Simulation summary

| compound | space group | system | method | remark | result |
|---|---|---|---|---|---|
| Pd monomer on Ti(0001) | - | - | DFT (PBEsol) | the program warned about an electronic state | dTS(ad–Ti), shortest, lowest-barrier hop 2.46 Å; zTS − z_top(clean) for the lowest-barrier hop 1.81 Å; magnitude of the Hirshfeld atomic spin population N↑ − N↓ of the adatom at the easiest hop's saddle point 0.01 μ_B |
| monoclinic ZrO2, space group P21/c, doped with lutetium (6.25% of cation sites) and containing 1.56% compensating oxygen vacancies | - | epitaxially strained to the (001) plane of the polar phase at 0% biaxial strain, in its own lowest-energy orientation, single Zr30Lu2O63 SQS | HSE06 on r2SCAN+rVV10 geometries | not checked against measurements | top of the occupied states relative to that of the polar orthorhombic Pca2_1 film, anion-aligned -0.09 eV; conduction-band offset relative to the polar Pca21 film (anion-aligned) 0.14 eV |
| cubic Al | Fm-3m | Mg randomly substituted for Al, concentration of 25.0 per 100 host sites, no thermal vibrations, isotropic average | LDA + Kubo-Greenwood on PBEsol geometries | - | ρ_res 8.8 μΩ-cm; ratio of residual resistivity ρ0 to defect content 0.35 μΩ cm per % of sites |
| polar orthorhombic HfO2 (space group Pca2_1) with 6.25% of the cations replaced by Al and 3.12% by Mo | - | zero stress, single Hf29Al2MoO64 SQS, single domain, axis 1 ∥ long axis, axis 3 ∥ P (fluorite reference) | r2SCAN meta-GGA | not checked against measurements | second-order elastic constant C11 221 GPa; second-order elastic constant C22 364 GPa; second-order elastic constant C33 370 GPa; second-order elastic constant C23 103 GPa; second-order elastic constant C13 40 GPa; second-order elastic constant C12 69 GPa |
| NiAl | Pm-3m | Re on Ni's site | PBEsol on r2SCAN geometries | not checked against measurements | heat of solution of rhenium (references: bulk Re and bulk Ni) 1.51 eV |
| a-In–Ga–Zn–O with cation ratio In:Ga:Zn = 10:1:1 | - | O atom (bonded to 2 In and 2 Ga; to 2 Ga and 1 Zn without the defect; 2.22 Å from the defect) at an O vacancy with one H 3.3 Å away (charge -1; as H on metal; the missing O was bonded to 2 Ga and 1 Zn; the metals nearest to the vacant site are Ga at 1.6 Å, In at 2.0 Å, Ga at 2.2 Å, Zn at 3.3 Å and In at 3.7 Å) | r2SCAN meta-GGA | such values missed their lab check; a learned potential made the glass; it may ionize in a larger cell; metals trap two of the electrons, and in HSE06 such forms are almost never as stable as charge +1; includes a lasting rearrangement of the glass | ¹⁷O quadrupolar coupling constant C_Q 3.97 MHz; EFG asymmetry parameter η 0.27 |
| a-GaZnO (Ga:Zn = 1:1) | - | Zn atom (bonded to 4 O; 3.87 Å from the defect) at an O vacancy holding one H (charge -1; as H on metal; the missing O was bonded to 1 Ga and 3 Zn; nearest metals Zn at 1.7 Å, Ga at 1.7 Å, Zn at 1.8 Å, Zn at 2.1 Å and Zn at 3.7 Å) | r2SCAN meta-GGA | such values missed their lab check; a learned potential made the glass; it may ionize in a larger cell; metals trap two of the electrons | ⁶⁷Zn quadrupolar coupling constant C_Q 18.9 MHz; EFG asymmetry parameter η 0.34 |
| bare Pd(111) | - | surface Pd atom (bonded to 9 Pd, and to C of the adsorbate; 0.2 Å above the adsorbate-free surface's top heavy atom; one of 2 alike) beside reacted InMe3 (split into CH3In (on Pd) and 2 × CH3 (on Pd)), coverage 0.95 per nm² | r2SCAN+rVV10 | other products may be lower | shortest Pd–Pd bond length 2.74 Å; longest Pd–Pd bond 2.89 Å; Pd–C bond length to the adsorbate 2.04 Å |
| IrAl3 | P63/mmc | Na3As-type structure, in shear on (01-10) along [2-1-10], other stresses relaxed | r2SCAN meta-GGA | - | Ir-Al bond length (most elongated bond of this type) under a shear strain of 0% 2.793 Å; Ir-Al bond length (most elongated bond of this type) under a shear strain of 1.4% 2.819 Å; Ir-Al bond length (most elongated bond of this type) under a shear strain of 3.5% 2.859 Å; Ir-Al bond length (most elongated bond of this type) under a shear strain of 7% 2.937 Å; Ir-Al bond length (most elongated bond of this type) under a shear strain of 10.5% 3.047 Å; Ir-Al bond length (most elongated bond of this type) under a shear strain of 14% 3.149 Å |
| low quartz (SiO2) | - | boron dopant on a silicon site adjacent to sodium at an interstitial site, lowest formation energy configuration for each q | HSE06 hybrid DFT | not checked against measurements | P_min (q = 0), lowest principal value of the elastic dipole tensor Pij (P > 0 for expansion) -4.6 eV; intermediate eigenvalue of the elastic dipole tensor in charge state 0 (positive for lattice expansion) -2.5 eV; largest eigenvalue of the defect force-dipole tensor at charge 0 (positive when the defect expands the lattice) 3.5 eV |
| an O vacancy with added N near the interface of amorphous La2O3 on amorphous HfO2 | - | 0.5 Å into the amorphous HfO2 from interface 1 | HISS | one site in one model; a lower structure may be missing; not checked against measurements | DFT reaction energy of passivation against N2 molecules, EF at mid-gap in amorphous La2O3 (negative values exothermic) 1.05 eV; DFT reaction energy of NH3 passivation with 3/2 H2 by-product, EF at mid-gap in amorphous La2O3 (negative values exothermic) 2.28 eV |
| platinum in place of an tungsten atom in amorphous Ni55W45 | - | averaged over sites | RPBE on r2SCAN geometries | not checked against measurements; a learned potential made the glass; only 1 site gave a value | substitution energy relative to bulk Pt and bulk W -0.29 eV |